Computed values

Task: estimate the r2SCAN result for In₃ZnMg₃ in No. 65.
Answer: interband ε2 (0.5 eV) 187, interband ε2 (0.75 eV) 98, interband ε2 (1 eV) 46, interband ε2 (1.25 eV) 31, interband ε2 (1.5 eV) 20 and interband ε2 (2 eV) 14

Task: estimate the r2SCAN result for Pd₅Se₂ in No. 15.
Answer: unscreened plasma energy of free electrons 2.72 eV, least unscreened plasma energy over polarisations 2.56 eV, plasmonic quality −ε1/ε2 at 633 nm 0.23, sunlight absorbed by an opaque piece 41 %, daylight through a 10 nm film 32 % and mean interband ε2 from 800 to 2500 nm 44